First-principles data

| Crystal | Symmetry | Case | Theory | Remark | Result |
|---|---|---|---|---|---|
| CdSn4S2Te3 | I4mm, no. 107 | at p = 1 GPa | hybrid DFT (HSE06) | - | calculated band gap 0.00 eV |
| CoNiSi2 | Pmn21 | +3% biaxial strain in the (100) plane | DFT-PBEsol | - | density of states within about 0.2 eV of the Fermi level 0.384 states/eV per atom; energy relative to the unstrained cell 8.094 meV/atom; mean in-plane stress, positive in tension 4.163 GPa |
| ordered In0.25Ga0.75Se | Cm, no. 8 | under biaxial strain of +0.8% in the (100) plane | GLLB-SC | - | calculated smallest direct gap 1.192 eV |
| orthorhombic tridymite (SiO2) | C2221 | -2% biaxial strain in the (001) plane | DFT-PBEsol | - | longest distance from O to its first shell of neighbours 1.622 Å; strain normal to the (001) plane 0.072 % |
| HfTiSi2C4 | P3m1 | - | vdW-DF-cx | - | calculated band gap 0.96 eV |
| AgInSe2 | P4/nmm | -3% biaxial strain in the (001) plane | DFT-PBEsol | doubtful | energy relative to the unstrained cell 2.806 meV/atom |
| Sr2PdO3 | Immm, no. 71 | +1% axial strain in the [001] direction | DFT-PBEsol | without LO-TO splitting | highest zone-center phonon frequency 653 cm-1 |
| NaBiHf2O6 | P4mm | - | DFT-PBE | - | formation energy -2.65 eV/atom |
| TiMoRu2 | P4/mmm, no. 123 | +3% axial strain in the [001] direction | DFT (r2SCAN) | - | density of states within about 0.2 eV of the Fermi level 0.709 states/eV per atom; mean Fermi velocity 4.781 10⁵ m/s |
| ScHf3Al12 | P4mm, no. 99 | -3% axial strain in the [001] direction | SevenNet-l3i5 (machine-learned potential) | - | energy relative to the unstrained cell 4.804 meV/atom; uniaxial stress, positive in tension -2.918 GPa |
| Cu2CdSn | P-6m2 | +1.2% biaxial strain in the (11-20) plane | DFT-PBE | - | lattice constant a 4.220 Å; lattice constant c 5.063 Å; density 7.743 g/cm³; mean distance to the nearest neighbour 2.626 Å; shortest distance from Sn to its first shell of neighbours 2.727 Å; longest distance from Sn to its first shell of neighbours 2.728 Å |
| CuAu-ordered Ga2PAs | P-4m2 | +1% biaxial strain in the (001) plane, other dimensions held | DFT-PBE | - | mean distance to the nearest neighbour 2.437 Å; shortest distance from P to its first shell of neighbours 2.422 Å; longest distance from P to its first shell of neighbours 2.422 Å |